Simulation summary

DFT-PBEsol predicts that a freestanding sheet of ordered W0.5Mo0.5Se0.5S0.5Te (remark: doubtful: it includes the strain energy of another functional's geometry) has a formation energy of -0.44 eV/atom.
MACE-MPA-0 (machine-learned potential) gives a freestanding sheet of TaMoS4 (space group Pm, No. 6) (1-layer-thick film) (remark: doubtful: it includes the strain energy of another functional's geometry) a formation energy of -0.95 eV/atom.
PET-MAD-S 1.6 (machine-learned potential) predicts that ordered Mg0.25Zn0.75S (space group P3m1, No. 156) has a formation energy of -1.17 eV/atom.
DFT-PBE predicts that CoCuAl (space group F-43m, No. 216) has a formation energy of 0.23 eV/atom.
SevenNet-l3i5 (machine-learned potential) predicts that ZrSnHf2Si4O16 (space group Immm, No. 71) has a formation energy of -2.65 eV/atom.
DFT-PBE gives PtAu (space group P-6m2, No. 187) (remark: doubtful: it includes the strain energy of another functional's geometry) a formation energy of 0.07 eV/atom.
PET-MAD-S 1.6 (machine-learned potential) predicts that Ta8N5 (space group P4/mmm, No. 123) has a formation energy of -0.99 eV/atom.
DFT-PBE predicts that La2Hf3CN4 (space group R-3m) (remark: doubtful: it includes the strain energy of another functional's geometry) has a formation energy of -1.60 eV/atom.